First-principles data

- random zinc-blende ZnSe0.25S0.75 alloy: DFT-r2SCAN mean Bader charge of Zn 0.94 e, mean Bader charge of S -0.97 e, mean Bader charge of Se -0.84 e
- random wurtzite Zn0.917Cd0.083O alloy: DFT-r2SCAN mean Bader charge of Zn 1.29 e, mean Bader charge of Cd 1.22 e, mean Bader charge of O -1.28 e
- Mg:ZnO (layered hexagonal, held planar, 50 cat.% Mg, full dopant columns along [0001]), Zn₂₄Mg₂₄O₄₈ periodic cell, no epitaxial constraint, relaxed lattice: r²SCAN+rVV10 mean Bader charge of Zn 1.30 e, mean Bader charge of Mg 1.74 e, mean Bader charge of O -1.52 e
- wurtzite ZnO doped with Ga (4.17% of cation sites), charge-compensated by cation vacancies (2.08% of cation sites), relaxed lattice parameters and positions (zero stress), one Zn₄₅Ga₂O₄₈ SQS, no configurational averaging: r²SCAN+rVV10 mean Bader charge of Zn 1.29 e, mean Bader charge of Ga 1.91 e, mean Bader charge of O -1.29 e